{"compound": "BFe2O4 warwickite", "space_group": "P21/c", "method": "DFT-HSE06", "computed band gap [eV]": 1.39}
{"compound": "LiSrCoF6", "space_group": "P21/c", "method": "DFT-HSE06", "computed band gap [eV]": 4.32}
{"compound": "Cl8Cs3KMn2", "space_group": "P-3m1", "method": "DFT-HSE06", "computed band gap [eV]": 5.41}
{"compound": "Li3Se6SmY2", "space_group": "C2/m", "method": "DFT-HSE06", "remark": "4f levels left out", "computed band gap [eV]": 2.32}